DFT results

r2SCAN gives Cr₄Al₁₃Ge₄ (chromium aluminum germanide) (F4̄3m) an elastic stiffness C11 of 219 GPa, an elastic stiffness C12 of 48.2 GPa and an elastic stiffness C44 of 62.2 GPa.
r2SCAN gives ordered CaIn₀.₂₅Ga₀.₇₅ (Pmm2) a color coordinate L* of 80, a color coordinate a* of 3, a CIELAB b* (+ yellow, − blue) of 2 and a chroma (C*ab) of 4.